First-principles data

We ran r²SCAN+U shifted to the HSE06 gap on orthorhombic Sr₂UO₄ [Pbam, orthorhombic] and found that its refractive index n (λ → ∞) is 1.97, its ε∞ is 3.89, its n at 589 nm is 2.06, its long-wavelength birefringence is 0.091, its birefringence (λ = 589 nm) is 0.200 and its absorption threshold for vertical transitions at α = 1 μm⁻¹ is 2.35 eV. We ran r²SCAN+rVV10 shifted to the HSE06 gap on tetragonal AgMg₂InSe₄ [I4̄2m, tetragonal] and found that its refractive index n (λ → ∞) is 2.35, its ε∞ is 5.50, its n at 589 nm is 2.57, its long-wavelength birefringence is 0.022, its birefringence (λ = 589 nm) is 0.054 and its absorption threshold for vertical transitions at α = 1 μm⁻¹ is 2.24 eV. When orthorhombic LiBaLuSe₃ [Cmcm, orthorhombic] is calculated with r²SCAN+rVV10 shifted to the HSE06 gap, the refractive index n (λ → ∞) is 2.41, the ε∞ is 5.79, the n at 589 nm is 2.55, the long-wavelength birefringence is 0.059, the birefringence (λ = 589 nm) is 0.086 and the absorption threshold for vertical transitions at α = 1 μm⁻¹ is 2.88 eV. We ran r²SCAN+rVV10 shifted to the HSE06 gap on orthorhombic Ba₂YAlS₅ [Cmc2₁, orthorhombic] and found that its refractive index n (λ → ∞) is 2.21, its ε∞ is 4.91, its n at 589 nm is 2.30, its long-wavelength birefringence is 0.037, its birefringence (λ = 589 nm) is 0.043 and its Abbe coefficient is 18.